First-principles data

Crystal & Symmetry & Method & Volume [Å³/atom] \\
\hline
In2(TeO3)3 & Pnma & r2SCAN meta-GGA & 14.6 \\
Ru2WGa & P4/mmm & r2SCAN meta-GGA & 14.1 \\
PaCr2Li2O7 & Cm & r²SCAN+U & 10.9 \\
NaNpW2O8 & I-4 & r²SCAN+U & 13.5 \\
GeVO(PO4) & P-1 & r²SCAN+U & 12.5 \\
Tl4RbBr2Cl3 & Immm & r²SCAN+rVV10 & 34.2 \\
Ti3Mn2Si3 & Cmcm & r2SCAN meta-GGA & 14.4 \\
PdBaIO6 & C2 & r2SCAN meta-GGA & 15.7 \\